Formula & Space group & Method & Volume per atom [Å3/atom] \\
\hline
TaAgCs$_2$Se$_4$ & Fddd & r2SCAN+rVV10 & 34.5 \\